First-principles data

Formula & Theory & Remark & Log10 of the desorption rate constant in s⁻¹ (200 °C) & Log10 of the desorption rate constant in s⁻¹ (300 °C) & Log10 of the desorption rate constant in s⁻¹ (400 °C) \\
\hline
O2 adsorbed on Al/Ru-terminated RuAl(110) & detailed balance with unit sticking on RPBE//rev-vdW-DF2 & the same calculation in rev-vdW-DF2 missed its lab check on binding energies; some starts fell apart, so it may be short-lived & 0.3 & 3.1 & 5.1 \\
Al(N(CH3)2)2Br adsorbed on Al-terminated D023-ZrAl3(110) & detailed balance with unit sticking on rev-vdW-DF2 & this method missed its lab check on binding energies & -11.6 & -6.2 & -2.3 \\